Simulation summary

formula  symmetry  system  theory  net spin moment [Bohr magnetons per atom]
Co$_4$Pd intermetallic  R-3m  (10-11)-oriented surface, film thickness 6.6 Å  optB88-vdW  1.46
MnCu$_2$Ga intermetallic  Fm-3m  -  BEEF-vdW  0.88